m-ZrO<sub>2</sub>, La atom occupying a Zr lattice site paired with a missing O atom (LaZr–VO) by PBE0 -> transition level above valence band (+2/+1) 0.63 eV, transition level above valence band (+1/0) 4.32 eV, transition level above valence band (0/-1) 4.90 eV, transition level above valence band (-1/-2) 5.53 eV
Ca3WO6 in R-3, C on O's site, site 18f at 0.03 0.19 0.4 by HSE06 (remark: further charges may be stable) -> transition level above valence band (+4/+2) 2.49 eV, transition level below conduction band (+4/+2) 2.39 eV, transition level above valence band (+2/+1) 2.97 eV, transition level below conduction band (+2/+1) 1.91 eV, transition level above valence band (+1/0) 3.42 eV, transition level below conduction band (+1/0) 1.45 eV
κ-Al<sub>2</sub>O<sub>3</sub>, Ti atom occupying an Al lattice site (TiAl), Wyckoff position 4a (0.17, 0.03, 0) by r²SCAN with HSE06 band edges -> transition level above valence band (+1/0) 4.30 eV, transition level below conduction band (+1/0) 2.70 eV, transition level above valence band (0/-1) 6.28 eV, transition level below conduction band (0/-1) 0.72 eV
cubic antiperovskite Ca3GeO in Pm-3m, La on Ca's site by r²SCAN with HSE06 band edges -> transition level above valence band (+1/0) 0.48 eV, transition level below conduction band (+1/0) 0.00 eV
monoclinic Ba<sub>2</sub>TiO<sub>4</sub>, Al atom occupying a Ti lattice site (AlTi) by r²SCAN with HSE06 band edges (remark: further charges may be stable) -> transition level above valence band (0/-1) 1.29 eV, transition level below conduction band (0/-1) 4.44 eV
TiO<sub>2</sub>(B) in C2/m, Ga atom occupying a Ti lattice site (GaTi), site multiplicity 4, Wyckoff letter i, coordinates 0.19, 0, 0.78 by r²SCAN with HSE06 band edges (remark: further charges may be stable) -> transition level above valence band (0/-1) 1.09 eV, transition level below conduction band (0/-1) 3.29 eV
4H-SiC, Ni in an interstitial position (Ni<sub>i</sub>) by DD-RSH-CAM (remark: further charges may be stable) -> transition level above valence band (+2/+1) 1.38 eV, transition level below conduction band (+2/+1) 1.98 eV, transition level above valence band (+1/0) 1.71 eV, transition level below conduction band (+1/0) 1.65 eV
Hg1 S2 Zn1 in P-4m2, S-on-Hg antisite (SHg) by r²SCAN with HSE06 band edges -> transition level above valence band (+2/+1) 0.03 eV, transition level below conduction band (+2/+1) 1.50 eV, transition level above valence band (+1/0) 0.47 eV, transition level below conduction band (+1/0) 1.06 eV, transition level above valence band (0/-2) 1.43 eV, transition level below conduction band (0/-2) 0.10 eV
double perovskite Ba<sub>2</sub>InTaO<sub>6</sub>, N atom occupying an O lattice site (NO) by DD-RSH-CAM (remark: further charges may be stable) -> transition level above valence band (+3/+2) 1.38 eV, transition level below conduction band (+3/+2) 5.78 eV, transition level above valence band (+2/+1) 2.27 eV, transition level below conduction band (+2/+1) 4.88 eV, transition level above valence band (+1/0) 2.42 eV, transition level below conduction band (+1/0) 4.73 eV
Ga1 N1, C atom occupying a N lattice site paired with a Li atom occupying a Ga lattice site (CN–LiGa) by HSE06 (remark: C_N–Li_Ga(+5) can rearrange into a lower defect; C_N–Li_Ga(+5) may not be converged; C_N–Li_Ga(+3) can rearrange into a lower defect; C_N–Li_Ga can rearrange into a lower defect) -> transition level above valence band (+5/+3) 0.09 eV, transition level below conduction band (+5/+3) 3.10 eV
Mg1 O1, Al atom occupying a Mg lattice site paired with a Sc atom occupying a Mg lattice site (AlMg–ScMg) by r2SCAN (remark: at or just beyond a band edge in HSE06) -> transition level above valence band (+1/0) 6.01 eV
Bi2 O5 Sr2 in P2<sub>1</sub>/m, N atom occupying an O lattice site (NO), 2e (0.52, 0.25, 0.75) by HSE06 -> transition level above valence band (+3/+2) 0.09 eV, transition level below conduction band (+3/+2) 3.12 eV, transition level above valence band (0/-1) 1.24 eV, transition level below conduction band (0/-1) 1.97 eV
Sn3GeO8 in Immm, Cl on O's site, site 4h at 0 0.2 0.5 by HSE06 -> transition level above valence band (+1/0) 2.87 eV, transition level below conduction band (+1/0) 0.02 eV
CdSiP2 in I-42d, Co on Cd's site by r²SCAN with HSE06 band edges -> transition level above valence band (0/-1) 1.33 eV, transition level below conduction band (0/-1) 0.68 eV
As2 Mg1 Sr2 in Cmc2<sub>1</sub>, Al atom occupying a Mg lattice site (AlMg) by HSE06 -> transition level above valence band (+1/0) 1.82 eV, transition level below conduction band (+1/0) 0.03 eV
Al1 N1, Ca atom occupying an Al lattice site paired with a Ge atom occupying an Al lattice site (CaAl–GeAl) by PBE0 -> transition level above valence band (+2/+1) 0.47 eV, transition level above valence band (+1/0) 1.03 eV, transition level above valence band (0/-2) 5.52 eV